With HSE, we obtain for RhTeS<sub>2</sub> in R-3m a DOS within ~0.2 eV of E<sub>F</sub> of 0.247 states/eV per atom and a mean Fermi velocity ⟨v<sub>F</sub>⟩ of 7.213 10⁵ m/s. With r²SCAN, we obtain for Sn replacing Bi (Sn<sub>Bi</sub>) (8-fold site) in Bi<sub>2</sub>MgBa<sub>2</sub> in Cmc2<sub>1</sub> (1/12 substitution) a cell parameter a of 4.982 Å, a b lattice parameter of 18.79 Å, a cell length c of 8.675 Å, a mean dopant–neighbour distance over the 8 closest atoms of 3.464 Å and a ΔV/V (per-atom volumes) of -0.005 %.